First-principles data

Calculations on an Al-on-Sn substitution (AlSn) in monoclinic ordered Sn₀.₂₅Si₀.₇₅ (C2/m) (1 of 8 replaced) with DFT-PBE yield a DOS within ~0.4 eV of E_F of 0.149 states/eV per atom.